bare Ti(0001), surface Ti atom (bonded to 9 Ti, and to O and C of the adsorbate; level with the adsorbate-free surface's top heavy atom; one of 3 alike) beside reacted acetic acid (split into C2H3O (on Ti) and OH (on Ti)), coverage 0.84 per nm² by r²SCAN+rVV10 (remark: other products may be lower) → minimum Ti–Ti bond length 2.77 Å, largest bond length d(Ti–Ti) 3.04 Å, distance from surface Ti to the bonded O atom of the adsorbate 2.11 Å, distance from surface Ti to the bonded C atom of the adsorbate 2.22 Å